Computed values

Crystal  Space group  System  Method  Result
Ca2(SO4)2·H2O  C2  -  r²SCAN  mean Bader charge (Ca) 1.70 e; mean Bader charge (H) 0.62 e; mean Bader charge (S) 4.09 e; mean Bader charge (O) -1.42 e
Ni8RuS8  Fm-3m, cubic  99Ru Mössbauer parameters  r²SCAN  isomer shift against Ru metal (Ru) -0.53 mm/s; quadrupole coupling (Ru) 0.00 mm/s
SrCu4Si  Cmmm, orthorhombic  -  r²SCAN  interband ε2 (3 eV) 8.2; interband ε2 (5 eV) 5.4
C23H13NO2  P21/m, monoclinic  -  r2SCAN+rVV10  electrons per atom (filled shells, N 2p) 3.5; band centre from the valence band top (filled shells, N 2p) -3.47 eV
Am2Pd2Zn  Immm, orthorhombic  -  r²SCAN  mean Bader charge (Am) 1.04 e; mean Bader charge (Pd) -1.00 e; mean Bader charge (Zn) -0.09 e
LaAuSb2  I4/mmm  -  r2SCAN+rVV10  elastic constant (C11) 131 GPa; elastic constant (C12) 53.1 GPa; elastic constant (C13) 53.2 GPa; elastic constant (C33) 97.9 GPa; elastic constant (C44) 35.4 GPa; elastic constant (C66) 47.2 GPa
CuAuSe3S  P21/m, monoclinic  -  r²SCAN  mean electron mass 0.39 electron masses
Cd(NH3)2F2  C2/m, monoclinic  -  r2SCAN+rVV10  mean electron mass 0.47 electron masses